Computed values

With r²SCAN, we obtain for Li3AlGa2O6 (C2/m) (remark: doubtful: it includes the strain energy of another functional's geometry) an enthalpy of mixing ΔH_mix from the R-3m end members LiAlO2 and LiGaO2 of 8.006 meV per atom.

Calculations on a neutral As vacancy in La6P3As2Bi (P-1) (36-atom cell, from the pure elements) with LDA (remark: doubtful: it includes the strain energy of another functional's geometry) yield a formation energy E_f of 3.02 eV.

Calculations on the (101) surface of PtPd2Al (I4/mcm) (6.7 Å film) with r²SCAN yield a surface energy γ of 1.63 J m⁻².

With r²SCAN, we obtain for Pt at the Ga position (Pt_Ga) in Sc2AgGa (Fm-3m, cubic) (1-in-8 replacement) a DOS near EF (about ±0.4 eV) of 0.681 states/eV per atom.

Calculations on RhCuAl2 (Cmme, orthorhombic) with GGA-PBEsol yield a volume of 13.1 A^3/atom.

With HSEsol, we obtain for the (001) surface of K2MgH4 (I4/mmm) (13.4 Å film) a theoretical Eg^dir of 3.565 eV.

With HSE, we obtain for the neutral Al vacancy (V_Al) in AgCd2AlSe4 (I-42m, tetragonal) (relative to the pure elements, supercell of 32 atoms) (remark: doubtful: it includes the strain energy of another functional's geometry) a formation energy E_f of 6.33 eV.

With r²SCAN, we obtain for Zn at the In position (Zn_In) (site 2 of 4) in In7P5As2 (I-4m2, tetragonal) (1-in-14 replacement) a substitution energy of 0.83 eV.

With HSE, we obtain for the (100) facet of MoPd7 (I4/mmm, tetragonal) (d_slab = 3.9 Å) (remark: doubtful: it includes the strain energy of another functional's geometry) a surface energy γ of 1.58 J m⁻².

Calculations on BaSnRhGe2 (Fmm2) with revTPSS yield a DOS near EF (about ±0.4 eV) of 0.418 states/eV per atom.

Calculations on the neutral C vacancy (V_C) in CrHfCN (Cm, monoclinic) (relative to the pure elements, supercell of 32 atoms) with r2SCAN+rVV10 (remark: doubtful: it includes the strain energy of another functional's geometry) yield a formation energy E_f of 1.81 eV.

Calculations on the (110) facet of Ta2CN (Cmc21, orthorhombic) (d_slab = 8.2 Å) with r²SCAN yield a WF of 2.93 eV.

With PET-OMAD-S (machine-learned potential), we obtain for Cu2GeS3 (Fdd2) a volume of 17.9 A^3/atom.

With r2SCAN+rVV10, we obtain for NiVO4 (Imma) a highest spin magnetic moment among all atomic sites of 0.880 μB.

With PBEsol+D3(BJ), we obtain for Mg2Al2Se3Te2 (P-3m1, trigonal) (remark: without LO-TO splitting) a highest phonon wavenumber at q = 0 (without LO–TO splitting) of 470 cm⁻¹.

Calculations on Nb substituting for Ti in TiMnGa4 (P4/mmm) (1 in 4) with r²SCAN yield a lattice parameter a of 4.386 Å, a c of 5.345 Å, an average distance from the dopant site to its 10 nearest neighbors of 2.644 Å and a relative change in mean atomic volume of 0.902 %.

Calculations on CoPt2 (I4/mmm) with PBEsol+DMFT yield a largest local d moment surviving at long times in the paramagnet of 1.439 μB and a maximum instantaneous local moment of a d shell of 1.852 μB.

With HSE, we obtain for RbKSe5 (Cm) a volume of 31.1 A^3/atom.

Calculations on TiHf4NbC6 (P3m1) with TASK yield a DOS near EF (about ±0.4 eV) of 0.168 states/eV per atom.

With GGA-PBEsol, we obtain for the (100) facet of MnNiCu2 (I-4m2, tetragonal) (d_slab = 5.4 Å) a WF of 4.57 eV.

With r2SCAN+SOC, we obtain for the (110) facet of Y3Ag2In (P4/mmm, tetragonal) (d_slab = 5.1 Å) a WF of 3.39 eV.

With HISS, we obtain for the (10-11) facet of LaY4Al2 (R-3m, rhombohedral) (d_slab = 9.0 Å) (remark: doubtful: it includes the strain energy of another functional's geometry) a surface energy γ of 1.20 J m⁻².

Calculations on Mg3ZnSe4 (I-42m) with AM05 yield a CBM effective mass of 0.17 mₑ.

With mBJ, we obtain for a neutral Al-on-Pb antisite (Al_Pb) (site 2 of 2) in NaAlPb2O6 (R3, rhombohedral) (40 atoms per supercell) a cell spin magnetic moment of 1 μB and a highest spin magnetic moment among all atomic sites of 0.327 μB.